Relaxed structures from a DFT study of the aqueous cleavage of the Si-O bond of Si(CH3)F2-OSiH3 (a cluster model of a low-k organosilicate) by F⁻; 3 further explicit waters

They can include metastable forms and fragments. Learned potentials proposed many of the starting structures.

The reactants' complex (1 C, 3 F, 12 H, 4 O and 2 Si atoms, charge -1, singlet), relaxed in B3LYP-D4 in a continuum of water:
22
pbc="F F F"
C -0.794 -0.93 1.986
Si -1.773 -0.243 0.604
F -1.803 1.367 0.557
F -3.334 -0.562 0.914
O -1.539 -0.854 -0.868
Si -0.446 -1.329 -2.016
F 0.844 0.597 -0.203
O 2.92 -0.906 0.205
O 1.076 2.161 1.884
O 0.441 2.568 -1.85
H -1.059 -1.991 2.121
H -1.026 -0.395 2.92
H 0.282 -0.852 1.786
H -0.001 -0.185 -2.837
H 0.699 -2.038 -1.407
H -1.179 -2.278 -2.889
H 2.717 -1.754 -0.216
H 2.115 -0.343 0.029
H 0.967 1.562 1.097
H 0.176 2.443 2.099
H 0.125 2.171 -2.674
H 0.592 1.792 -1.242

The products' complex (1 C, 3 F, 12 H, 4 O and 2 Si atoms, charge -1, singlet), relaxed in B3LYP-D4 in a continuum of water:
22
pbc="F F F"
C -0.02 0.736 2.513
Si 0.361 1.777 1.007
F 1.956 1.11 0.873
F -1.182 2.576 1.012
O 0.918 -1.124 -1.255
Si 2.054 -1.932 -0.369
F 1.064 3.265 1.219
O -1.697 -1.748 -1.854
O -2.427 0.91 -1.653
O 0.083 1.242 -0.566
H 0.135 -0.329 2.277
H 0.683 0.982 3.327
H -1.044 0.866 2.89
H 2.13 -3.294 -0.953
H 1.673 -2.041 1.061
H 3.39 -1.291 -0.467
H -0.732 -1.637 -1.676
H -1.749 -2.098 -2.756
H -2.261 -0.06 -1.745
H -3.152 0.983 -1.015
H 0.665 -0.186 -0.983
H -0.848 1.294 -0.888

An intermediate (1 C, 3 F, 12 H, 4 O and 2 Si atoms, charge -1, singlet), relaxed in B3LYP-D4 in a continuum of water:
22
pbc="F F F"
C -0.236 -0.808 2.986
Si 0.215 -0.196 1.287
F 1.649 -0.652 0.603
F 1.029 1.234 1.845
O -0.823 0.756 0.398
Si -2.204 0.524 -0.462
F -0.472 -1.648 0.526
O 1.148 0.812 -2.513
O 0.536 -1.855 -2.008
O 1.993 2.54 -0.458
H -1.298 -1.101 3.013
H -0.053 -0.063 3.773
H 0.351 -1.712 3.221
H -1.959 -0.201 -1.732
H -2.748 1.866 -0.783
H -3.213 -0.222 0.332
H 1.702 1.91 -1.154
H 1.801 0.792 -3.229
H 0.943 -0.137 -2.331
H -0.195 -2.119 -2.587
H 1.681 2.143 0.377
H 0.154 -1.864 -1.103

An intermediate (1 C, 3 F, 12 H, 4 O and 2 Si atoms, charge -1, singlet), relaxed in B3LYP-D4 in a continuum of water:
22
pbc="F F F"
C 1.046 -2.285 1.77
Si 0.315 -1.103 0.52
F 1.794 -0.143 0.523
F -1.188 -2.006 0.376
O -0.527 0.253 1.035
Si -2.123 0.62 1.149
F -1.657 1.786 -3.004
O 1.752 2.383 -0.374
O 0.61 1.087 -2.502
O 0.545 -1.281 -1.153
H 0.332 -3.045 2.118
H 1.913 -2.803 1.329
H 1.421 -1.728 2.644
H -2.211 2.044 1.563
H -2.824 0.468 -0.15
H -2.814 -0.205 2.171
H 1.11 2.906 0.13
H -0.713 1.491 -2.779
H 0.599 0.196 -2.066
H 1.003 1.68 -1.812
H -0.151 -1.818 -1.561
H 1.771 1.505 0.073

A reactant or product on its own (1 C, 2 F, 6 H, 1 O and 2 Si atoms, singlet), relaxed in B3LYP-D4 in a continuum of water:
12
pbc="F F F"
C -0.012 0.998 1.955
Si -0.721 0.014 0.593
F -1.211 -1.431 1.115
F -2.076 0.685 0.035
O 0.274 -0.21 -0.646
Si 0.73 -0.794 -2.125
H 0.265 2 1.593
H 0.892 0.505 2.346
H -0.739 1.106 2.775
H -0.249 -0.353 -3.145
H 2.07 -0.247 -2.428
H 0.777 -2.272 -2.069
